Ag2 Ba1 O4 Sr1 in #139 by r²SCAN → volume-normalized absorption cross section of a small nanosphere in water (400–700 nm) 27 μm²/μm³, volume-normalized absorption cross section of a small nanosphere in water (700–1350 nm) 14 μm²/μm³
F1 Mn1 O4 P1 in #2 by r2SCAN+U → C11 159 GPa, C12 18.2 GPa, C13 37.1 GPa, C22 200 GPa, C23 55.3 GPa, C33 182 GPa
Cl4 Cs1 Li1 Sn1 in #11 by r2SCAN+rVV10 → E_form -1.79 eV atom⁻¹
Br1 Cl1 Pd1 in #14 by r2SCAN+rVV10 → hole eff. mass (b direction) 1.4 m_e, hole effective mass m_h* at 17° from the (001) normal 1.9 m_e, hole effective mass at 17° from the a axis 3.2 m_e